Compound  Symmetry  Case  Theory  Remark  Result
Ba3ThSe5S2  Imm2  N on S's site  r2SCAN+rVV10 with HSE06 band edges  -  no. of unpaired electrons for defect charge +1 0.00; no. of unpaired electrons for defect charge 0 1; no. of unpaired electrons for defect charge -1 0.00
ordered GaSb₀.₇₅As₀.₂₅(210) surface  P-43m, No. 215  outermost layer a half-occupied layer of SbAs, subsurface Ga  r2SCAN+rVV10  -  outward relaxation of surface Sb atoms relative to the slab center -0.03 Å; outward relaxation of surface As atoms relative to the slab center -0.24 Å
zinc(II) oxide  -  Coᵢ diffusion, charge state +2, unpaired electrons: 3  r²SCAN  -  Em in the (0 0 1) plane 0.56 eV; upper-bound migration barrier for 3D percolation 0.71 eV
MnMo₂F₁₂(011) surface  P-1, No. 2  outermost layer F, subsurface F and F, from the bulk band edges  r2SCAN+U+rVV10  -  CBM depth below vacuum 6.42 eV
TeSe₂(10-17) surface  R-3m, No. 166  outermost layer Se, subsurface Te  r2SCAN+rVV10  -  surface formation energy 0.33 J/m^2
CaMo2O5(SeO3)2  P-1  -  r2SCAN+rVV10  -  calculated 1L band gap 3.19 eV; calculated Eg,dir (monolayer) 3.23 eV
Ca₄ZrN₄  P-1, No. 2  -  r²SCAN  -  Zr–N nearest-neighbor distance 2.06 Å; Ca–N nearest-neighbor distance 2.37 Å
wurtzite AlN  P63mc  interstitial Ni  r2SCAN with HSE06 band edges  -  transition level ε(+2/+1) measured from the VBM 2.05 eV; transition level ε(+2/+1) measured down from the CBM 3.55 eV; transition level ε(+1/0) measured from the VBM 2.72 eV; transition level ε(+1/0) measured down from the CBM 2.88 eV; transition level ε(0/-1) measured from the VBM 5.58 eV; transition level ε(0/-1) measured down from the CBM 0.02 eV
TlTaS₃  Pnma, No. 62  Ta self-interstitial  HSE06  further charges may be stable  transition level ε(+5/+4) measured from the VBM 0.98 eV; transition level ε(+5/+4) measured down from the CBM 0.11 eV; transition level ε(+4/+3) measured from the VBM 1.02 eV; transition level ε(+4/+3) measured down from the CBM 0.07 eV; transition level ε(+3/+2) measured from the VBM 1.05 eV; transition level ε(+3/+2) measured down from the CBM 0.04 eV
lisiguangite (BiCuPtS₃)  -  (010) surface plane, outermost layer BiCuPtS₃, subsurface BiCuPtS₃  r²SCAN  -  outward relaxation of surface Cu atoms relative to the slab center -0.40 Å; outward relaxation of surface Bi atoms relative to the slab center -0.24 Å; outward relaxation of surface Pt atoms relative to the slab center -0.23 Å
BaMnSb₂  I4/mmm, No. 139  neutral Ba monovacancy, Ba-rich limit  r2SCAN+rVV10  Another defect let the crystal relax to a form that is 7 meV per atom lower, so the crystal may be unstable, though in a metal so small a gain may come from the sampling of k-points  formation enthalpy 4.27 eV
SnV₂O₆(0001) surface  P-31m, No. 162  outermost layer a half-occupied layer of Sn, subsurface 3 O  r²SCAN  -  tensile surface stress τ averaged over in-plane directions -1.9 N/m